Simulation summary

Q: What does a collision-limit estimate on ωB97M(2)//PBE0-D3(BJ) give for the gas-phase reaction Sn(SiH3)Cl3 → Sn(SiH3)Cl2 + Cl (remark: not checked against measurements)?
A: The log10 of the upper limit to the high-pressure-limit rate constant (s⁻¹) at 200 °C is -22.7, the log10 of the upper limit to the high-pressure-limit rate constant (s⁻¹) at 300 °C is -15.7 and the log10 of the upper limit to the high-pressure-limit rate constant (s⁻¹) at 400 °C is -10.8.

Q: What does a collision-limit estimate on ωB97M-V//PBE0-D3(BJ) give for the gas-phase reaction Li(OiPr) → Li + OiPr (remark: not checked against measurements)?
A: The log10 of the upper limit to the high-pressure-limit rate constant (s⁻¹) at 200 °C is -25.8, the log10 of the upper limit to the high-pressure-limit rate constant (s⁻¹) at 300 °C is -18.4 and the log10 of the upper limit to the high-pressure-limit rate constant (s⁻¹) at 400 °C is -13.2.

Task: estimate the a collision-limit estimate on PBE0-D3(BJ) result for the gas-phase reaction Al(NH2)(NMe2)2 → Al(NMe2)2 + NH2 (remark: not checked against measurements).
Answer: log10 of the upper limit to the high-pressure-limit rate constant (s⁻¹) at 200 °C -28.7, log10 of the upper limit to the high-pressure-limit rate constant (s⁻¹) at 300 °C -20.5 and log10 of the upper limit to the high-pressure-limit rate constant (s⁻¹) at 400 °C -14.8

Q: What does a collision-limit estimate on ωB97M-V//PBE0-D3(BJ) give for the gas-phase reaction Zn(acac)2(NHMe2) → Zn(acac)2 + HNMe2 (acac: acetylacetonato) (remark: not checked against measurements; at the collision or kT/h limit)?
A: The log10 of the upper limit to the high-pressure-limit rate constant (s⁻¹) at 400 °C is 13.1.

Task: estimate the a collision-limit estimate on ωB97M(2)//PBE0-D3(BJ) result for the gas-phase reaction ReCp(CO)2(PH3) → ReCp(CO)2 + PH3 (remark: not checked against measurements).
Answer: log10 of the upper limit to the high-pressure-limit rate constant (s⁻¹) at 200 °C -9.0, log10 of the upper limit to the high-pressure-limit rate constant (s⁻¹) at 300 °C -4.3 and log10 of the upper limit to the high-pressure-limit rate constant (s⁻¹) at 400 °C -1.0

Q: What does a collision-limit estimate on ωB97M-V//PBE0-D3(BJ) give for the gas-phase reaction [GaMe2(NH2)]2 → 2 GaMe2(NH2) (remark: not checked against measurements)?
A: The log10 of the upper limit to the high-pressure-limit rate constant (s⁻¹) at 200 °C is 0.7, the log10 of the upper limit to the high-pressure-limit rate constant (s⁻¹) at 300 °C is 4.1 and the log10 of the upper limit to the high-pressure-limit rate constant (s⁻¹) at 400 °C is 6.5.

Task: estimate the a collision-limit estimate on r²SCAN-D4//PBE0-D3(BJ) result for the gas-phase reaction ZnMeBr → ZnMe + Br (remark: not checked against measurements).
Answer: log10 of the upper limit to the high-pressure-limit rate constant (s⁻¹) at 200 °C -27.6, log10 of the upper limit to the high-pressure-limit rate constant (s⁻¹) at 300 °C -19.9 and log10 of the upper limit to the high-pressure-limit rate constant (s⁻¹) at 400 °C -14.5

Task: estimate the a collision-limit estimate on ωB97M(2)//PBE0-D3(BJ) result for the gas-phase reaction Zn(acac)2 → Zn(acac) + acac (acac: acetylacetonato) (remark: not checked against measurements).
Answer: log10 of the upper limit to the high-pressure-limit rate constant (s⁻¹) at 200 °C -25.1, log10 of the upper limit to the high-pressure-limit rate constant (s⁻¹) at 300 °C -17.0 and log10 of the upper limit to the high-pressure-limit rate constant (s⁻¹) at 400 °C -11.3

Q: What does a collision-limit estimate on r²SCAN-D4//PBE0-D3(BJ) give for the gas-phase reaction GaEt3(NCMe) → GaEt3 + MeCN (NCMe: acetonitrile) (remark: not checked against measurements)?
A: The log10 of the upper limit to the high-pressure-limit rate constant (s⁻¹) at 200 °C is 11.9 and the log10 of the upper limit to the high-pressure-limit rate constant (s⁻¹) at 300 °C is 12.8.

Q: What does a collision-limit estimate on ωB97M-V//PBE0-D3(BJ) give for the gas-phase reaction B(SMe)3 → B(SMe)2 + SMe (remark: not checked against measurements)?
A: The log10 of the upper limit to the high-pressure-limit rate constant (s⁻¹) at 200 °C is -25.9, the log10 of the upper limit to the high-pressure-limit rate constant (s⁻¹) at 300 °C is -18.0 and the log10 of the upper limit to the high-pressure-limit rate constant (s⁻¹) at 400 °C is -12.4.

Task: estimate the a collision-limit estimate on PBE0-D3(BJ) result for the gas-phase reaction CH2Cl2 → CH2Cl + Cl (remark: not checked against measurements).
Answer: log10 of the upper limit to the high-pressure-limit rate constant (s⁻¹) at 200 °C -18.5, log10 of the upper limit to the high-pressure-limit rate constant (s⁻¹) at 300 °C -12.2 and log10 of the upper limit to the high-pressure-limit rate constant (s⁻¹) at 400 °C -7.8

Task: estimate the a collision-limit estimate on ωB97M(2)//PBE0-D3(BJ) result for the gas-phase reaction Fe(EtCp)2 → Fe(EtCp) + EtCp (remark: not checked against measurements; far from the other functionals; a ground state's spin is unsure).
Answer: log10 of the upper limit to the high-pressure-limit rate constant (s⁻¹) at 200 °C -46.2, log10 of the upper limit to the high-pressure-limit rate constant (s⁻¹) at 300 °C -34.2 and log10 of the upper limit to the high-pressure-limit rate constant (s⁻¹) at 400 °C -25.8

Q: What does a collision-limit estimate on ωB97M-V//PBE0-D3(BJ) give for the gas-phase reaction Ge(MeCp)2 → Ge(MeCp) + MeCp (remark: not checked against measurements)?
A: The log10 of the upper limit to the high-pressure-limit rate constant (s⁻¹) at 200 °C is -8.5, the log10 of the upper limit to the high-pressure-limit rate constant (s⁻¹) at 300 °C is -3.4 and the log10 of the upper limit to the high-pressure-limit rate constant (s⁻¹) at 400 °C is 0.1.

Task: estimate the a collision-limit estimate on PBE0-D3(BJ) result for the gas-phase reaction HfF4(AsH3) → HfF4 + AsH3 (remark: not checked against measurements; at the collision or kT/h limit).
Answer: log10 of the upper limit to the high-pressure-limit rate constant (s⁻¹) at 200 °C 13.0

Task: estimate the a collision-limit estimate on r²SCAN-D4//PBE0-D3(BJ) result for the gas-phase reaction ZnCl2(py) → ZnCl2 + pyridine (py: pyridine) (remark: not checked against measurements).
Answer: log10 of the upper limit to the high-pressure-limit rate constant (s⁻¹) at 200 °C 5.4, log10 of the upper limit to the high-pressure-limit rate constant (s⁻¹) at 300 °C 7.5 and log10 of the upper limit to the high-pressure-limit rate constant (s⁻¹) at 400 °C 9.0

Q: What does a collision-limit estimate on ωB97M-V//PBE0-D3(BJ) give for the gas-phase reaction Ni(CO)3(NH3) → Ni(CO)2(NH3) + CO (remark: not checked against measurements; unsure, as CCSD(T) disagrees)?
A: The log10 of the upper limit to the high-pressure-limit rate constant (s⁻¹) at 200 °C is 8.4, the log10 of the upper limit to the high-pressure-limit rate constant (s⁻¹) at 300 °C is 10.2 and the log10 of the upper limit to the high-pressure-limit rate constant (s⁻¹) at 400 °C is 11.4.

Task: estimate the a collision-limit estimate on PBE0-D3(BJ) result for the gas-phase reaction SnCl(NMe2)3 → Sn(NMe2)3 + Cl (remark: not checked against measurements).
Answer: log10 of the upper limit to the high-pressure-limit rate constant (s⁻¹) at 200 °C -22.8, log10 of the upper limit to the high-pressure-limit rate constant (s⁻¹) at 300 °C -15.8 and log10 of the upper limit to the high-pressure-limit rate constant (s⁻¹) at 400 °C -10.9

Q: What does a collision-limit estimate on ωB97M-V//PBE0-D3(BJ) give for the gas-phase reaction GaMe3(PMe3) → GaMe3 + PMe3 (remark: not checked against measurements)?
A: The log10 of the upper limit to the high-pressure-limit rate constant (s⁻¹) at 200 °C is 10.4, the log10 of the upper limit to the high-pressure-limit rate constant (s⁻¹) at 300 °C is 11.7 and the log10 of the upper limit to the high-pressure-limit rate constant (s⁻¹) at 400 °C is 12.6.

Task: estimate the a collision-limit estimate on r²SCAN-D4//PBE0-D3(BJ) result for the gas-phase reaction Be(OtBu)2 → Be(OtBu) + OtBu (remark: not checked against measurements).
Answer: log10 of the upper limit to the high-pressure-limit rate constant (s⁻¹) at 200 °C -35.0, log10 of the upper limit to the high-pressure-limit rate constant (s⁻¹) at 300 °C -25.6 and log10 of the upper limit to the high-pressure-limit rate constant (s⁻¹) at 400 °C -18.9

Task: estimate the a collision-limit estimate on ωB97M(2)//PBE0-D3(BJ) result for the gas-phase reaction Si(vinyl)Cl3 → SiCl3 + vinyl (remark: not checked against measurements).
Answer: log10 of the upper limit to the high-pressure-limit rate constant (s⁻¹) at 200 °C -28.0, log10 of the upper limit to the high-pressure-limit rate constant (s⁻¹) at 300 °C -19.7 and log10 of the upper limit to the high-pressure-limit rate constant (s⁻¹) at 400 °C -14.0

Task: estimate the a collision-limit estimate on r²SCAN-D4//PBE0-D3(BJ) result for the gas-phase reaction YCp3(OMe2) → YCp3 + Me2O (remark: not checked against measurements).
Answer: log10 of the upper limit to the high-pressure-limit rate constant (s⁻¹) at 200 °C 12.5

Task: estimate the a collision-limit estimate on ωB97M-V//PBE0-D3(BJ) result for the gas-phase reaction HfCp(NEtMe)3 → HfCp(NEtMe)2 + NEtMe (remark: not checked against measurements).
Answer: log10 of the upper limit to the high-pressure-limit rate constant (s⁻¹) at 200 °C -20.8, log10 of the upper limit to the high-pressure-limit rate constant (s⁻¹) at 300 °C -13.6 and log10 of the upper limit to the high-pressure-limit rate constant (s⁻¹) at 400 °C -8.5

Task: estimate the a collision-limit estimate on PBE0-D3(BJ) result for the gas-phase reaction AlMe2Cl(OMe2) → AlMe2Cl + Me2O (remark: not checked against measurements).
Answer: log10 of the upper limit to the high-pressure-limit rate constant (s⁻¹) at 200 °C 8.2, log10 of the upper limit to the high-pressure-limit rate constant (s⁻¹) at 300 °C 9.9 and log10 of the upper limit to the high-pressure-limit rate constant (s⁻¹) at 400 °C 11.1

Task: estimate the a collision-limit estimate on r²SCAN-D4//PBE0-D3(BJ) result for the gas-phase reaction AlMe2(NEt2) → AlMe2 + NEt2 (remark: not checked against measurements).
Answer: log10 of the upper limit to the high-pressure-limit rate constant (s⁻¹) at 200 °C -20.3, log10 of the upper limit to the high-pressure-limit rate constant (s⁻¹) at 300 °C -13.3 and log10 of the upper limit to the high-pressure-limit rate constant (s⁻¹) at 400 °C -8.5

Task: estimate the a collision-limit estimate on ωB97M-V//PBE0-D3(BJ) result for the gas-phase reaction TaCl4(OCH2CF3) → TaCl4 + OCH2CF3 (remark: not checked against measurements; unsure, as CCSD(T) disagrees).
Answer: log10 of the upper limit to the high-pressure-limit rate constant (s⁻¹) at 200 °C -21.1, log10 of the upper limit to the high-pressure-limit rate constant (s⁻¹) at 300 °C -14.0 and log10 of the upper limit to the high-pressure-limit rate constant (s⁻¹) at 400 °C -8.9

Task: estimate the a collision-limit estimate on ωB97M(2)//PBE0-D3(BJ) result for the gas-phase reaction BH(NMe2)2 → B(NMe2)2 + H (remark: not checked against measurements).
Answer: log10 of the upper limit to the high-pressure-limit rate constant (s⁻¹) at 200 °C -32.1, log10 of the upper limit to the high-pressure-limit rate constant (s⁻¹) at 300 °C -23.5 and log10 of the upper limit to the high-pressure-limit rate constant (s⁻¹) at 400 °C -17.4

Task: estimate the a collision-limit estimate on PBE0-D3(BJ) result for the gas-phase reaction Ag(acac) → Ag + acac (acac: acetylacetonato) (remark: not checked against measurements).
Answer: log10 of the upper limit to the high-pressure-limit rate constant (s⁻¹) at 200 °C -7.1, log10 of the upper limit to the high-pressure-limit rate constant (s⁻¹) at 300 °C -2.9 and log10 of the upper limit to the high-pressure-limit rate constant (s⁻¹) at 400 °C 0.1

Task: estimate the a collision-limit estimate on PBE0-D3(BJ) result for the gas-phase reaction MoO2(NEtMe)2 → MoO2(NEtMe) + NEtMe (remark: not checked against measurements).
Answer: log10 of the upper limit to the high-pressure-limit rate constant (s⁻¹) at 200 °C -14.5, log10 of the upper limit to the high-pressure-limit rate constant (s⁻¹) at 300 °C -8.4 and log10 of the upper limit to the high-pressure-limit rate constant (s⁻¹) at 400 °C -4.2

Task: estimate the a collision-limit estimate on ωB97M(2)//PBE0-D3(BJ) result for the gas-phase reaction AlMe2(SiH3) → AlMe(SiH3) + Me (remark: not checked against measurements).
Answer: log10 of the upper limit to the high-pressure-limit rate constant (s⁻¹) at 200 °C -20.0, log10 of the upper limit to the high-pressure-limit rate constant (s⁻¹) at 300 °C -13.4 and log10 of the upper limit to the high-pressure-limit rate constant (s⁻¹) at 400 °C -8.7

Q: What does a collision-limit estimate on PBE0-D3(BJ) give for the gas-phase reaction HfF4 → HfF3 + F (remark: not checked against measurements)?
A: The log10 of the upper limit to the high-pressure-limit rate constant (s⁻¹) at 200 °C is -53.9, the log10 of the upper limit to the high-pressure-limit rate constant (s⁻¹) at 300 °C is -41.5 and the log10 of the upper limit to the high-pressure-limit rate constant (s⁻¹) at 400 °C is -32.8.

Task: estimate the a collision-limit estimate on ωB97M(2)//PBE0-D3(BJ) result for the gas-phase reaction ScCl3(PH3) → ScCl3 + PH3 (remark: not checked against measurements).
Answer: log10 of the upper limit to the high-pressure-limit rate constant (s⁻¹) at 200 °C 6.9, log10 of the upper limit to the high-pressure-limit rate constant (s⁻¹) at 300 °C 8.7 and log10 of the upper limit to the high-pressure-limit rate constant (s⁻¹) at 400 °C 9.9

Task: estimate the a collision-limit estimate on PBE0-D3(BJ) result for the gas-phase reaction TaCl2(OiPr)3 → TaCl(OiPr)3 + Cl (remark: not checked against measurements).
Answer: log10 of the upper limit to the high-pressure-limit rate constant (s⁻¹) at 200 °C -30.6, log10 of the upper limit to the high-pressure-limit rate constant (s⁻¹) at 300 °C -22.2 and log10 of the upper limit to the high-pressure-limit rate constant (s⁻¹) at 400 °C -16.3